Simulation summary

formula & symmetry & system & method & remark & result & experiment \\
\hline
Ga2AlAs2Sb & Imm2, no. 44 & - & DFT-r2SCAN & - & lowest zone-centre optic mode frequency (negative when imaginary) 66.88 cm-1 & - \\
MgCdCo2O4 & Pm, no. 6 & - & PET-OMat-S (machine-learned potential) & not the ground state & lowest zone-centre optic mode frequency (negative when imaginary) 62.53 cm-1 & - \\
SnGeTe2 & R-3m, no. 166 & +3.6% biaxial strain parallel to (0001) & MACE-MPA-0 (machine-learned potential) & - & lowest zone-centre optic mode frequency (negative when imaginary) -68.73 cm-1 & - \\
alpha-aluminum hydride & - & (0001) in-plane biaxial strain of -2.4%, no out-of-plane cell relaxation & DFT-PBEsol & - & lowest zone-centre optic mode frequency (negative when imaginary) 282.0 cm-1 & - \\
rutile titanium dioxide & - & +0.75% biaxial strain parallel to (001) & DFT-PBE & - & lowest zone-centre optic mode frequency (negative when imaginary) -108.7 cm-1; mean electronic dielectric constant ε_∞ 7.877; isotropically averaged refractive index n(λ → ∞) 2.807 & unstrained TiO2 (rutile, P42/mnm): electronic permittivity 7.37 (weighted mean over directions), refractive index 2.903 (at 589 nm, higher of two principal indices) \\
InAlB2N4 & R3m, no. 160 & - & DFT-PBEsol & - & lowest zone-centre optic mode frequency (negative when imaginary) 91.81 cm-1 & - \\
Co2HfV2 & I4/mmm, no. 139 & - & MACE-MPA-0 (machine-learned potential) & - & lowest zone-centre optic mode frequency (negative when imaginary) 99.20 cm-1 & - \\
Al2PAs & R3m, no. 160 & +1.2% biaxial strain parallel to (0001) & DFT-PBE & - & lowest zone-centre optic mode frequency (negative when imaginary) 90.98 cm-1; mean electronic dielectric constant ε_∞ 8.874 & - \\
Hf2ZrTiS8 & I-42m, no. 121 & - & SevenNet-0 (machine-learned potential) & - & lowest zone-centre optic mode frequency (negative when imaginary) 46.36 cm-1 & - \\
Sn3Se2Te & P-3m1, no. 164 & -0.75% biaxial strain parallel to (0001) & SevenNet-0 (machine-learned potential) & - & lowest zone-centre optic mode frequency (negative when imaginary) -48.34 cm-1 & - \\
Al4SbP3 & P-43m, no. 215 & -1% uniaxial strain parallel to [001] & GFN1-xTB (tight binding) & - & lowest zone-centre optic mode frequency (negative when imaginary) 72.92 cm-1 & - \\
Y2In3BN6 & Cm, no. 8 & - & PET-OMat-S (machine-learned potential) & - & lowest zone-centre optic mode frequency (negative when imaginary) -436.7 cm-1 & - \\
AuSb2 & Pa-3 & - & vdW-DF2 & - & lowest zone-centre optic mode frequency (negative when imaginary) 40.51 cm-1 & - \\
In4GaAlSb6 & Cm, no. 8 & - & PET-MAD-S 1.6 (machine-learned potential) & - & lowest zone-centre optic mode frequency (negative when imaginary) 38.32 cm-1 & - \\
potassium nitrite & Cm, no. 8 & - & DFT-PBEsol & - & lowest zone-centre optic mode frequency (negative when imaginary) 97.07 cm-1; mean electronic dielectric constant ε_∞ 2.101; isotropically averaged refractive index n(λ → ∞) 1.450 & KNO2 (R-3m): refractive index 1.4 (at 589 nm, along c) \\
CuAu-ordered GaAlN2 & P-4m2, no. 115 & -2% biaxial strain parallel to (001) & vdW-DF & - & lowest zone-centre optic mode frequency (negative when imaginary) 245.2 cm-1 & - \\
TiMoN2 & P3m1, no. 156 & - & PET-OMat-S (machine-learned potential) & - & lowest zone-centre optic mode frequency (negative when imaginary) 121.5 cm-1 & - \\
InTe & C2/m & - & revPBE+D3(BJ) & doubtful: it relaxed to a cell whose proportions differ from the given one's by over 8% & lowest zone-centre optic mode frequency (negative when imaginary) 33.49 cm-1 & - \\
InGaTe2 & - & 2D sheet & DFT (LDA) & - & lowest zone-centre optic mode frequency (negative when imaginary) 37.84 cm-1 & - \\
SnSi5 & P3m1 & - & PET-MAD-S 1.6 (machine-learned potential) & - & lowest zone-centre optic mode frequency (negative when imaginary) 68.52 cm-1 & - \\
Sc2YN3 & Immm, no. 71 & - & DFT-PBE & doubtful & lowest zone-centre optic mode frequency (negative when imaginary) 119.6 cm-1 & - \\
Li2SrSnS4 & I-42m, no. 121 & 2 GPa & DFT-PBEsol & - & lowest zone-centre optic mode frequency (negative when imaginary) 97.74 cm-1; mean electronic dielectric constant ε_∞ 5.551; isotropically averaged refractive index n(λ → ∞) 2.356; double refraction (n_e − n_o) -0.052 & - \\
SnTi3Te8 & P-4, no. 81 & - & SevenNet-0 (machine-learned potential) & doubtful: it relaxed to a cell whose proportions differ from the given one's by over 8% & lowest zone-centre optic mode frequency (negative when imaginary) -42.48 cm-1 & - \\
B1 potassium iodide & - & -1% uniaxial strain parallel to [110] & DFT-PBEsol & - & lowest zone-centre optic mode frequency (negative when imaginary) 98.58 cm-1; mean electronic dielectric constant ε_∞ 2.954; isotropically averaged refractive index n(λ → ∞) 1.719 & unstrained KI (B1, Fm-3m): refractive index 1.6666 (at 589 nm); unstrained KI (Fm-3m): electronic permittivity 2.64 (squared refractive index extrapolated from visible to infinite wavelength) \\